Calculated properties

| crystal | space group | system | functional | remark | result |
|---|---|---|---|---|---|
| triclinic Ti$_4$Ta$_3$NbC$_8$ | P$\bar{1}$, No. 2 | S at the C position ($\mathrm{S_{C}}$) (site 4 of 4), sublattice concentration 1/16 | HSE06 | - | density of states within about 0.4 eV of the Fermi level 0.261 states/eV per atom |
| tetragonal Na$_3$TaS$_4$ | I$\bar{4}$2m, No. 121 | Ca at the Na position ($\mathrm{Ca_{Na}}$) (site 1 of 2), sublattice concentration 1/15 | LDA | doubtful | net spin moment of the cell 0.000 μB; largest spin moment on one atom 0.000 μB |
| trigonal ZnGa$_2$SnO$_6$ | P$\bar{3}$m1, No. 164 | neutral Sn-on-Ga antisite defect ($\mathrm{Sn_{Ga}}$), 40-site supercell, all Δμ = 0 relative to the elemental phases | PBEsol+D3(BJ) | doubtful: it includes the strain energy of another functional's geometry | formation energy 1.8 eV |
| orthorhombic Sr$_2$CaIr | Pnma, No. 62 | - | r2SCAN | - | volume 34 Å³ per atom |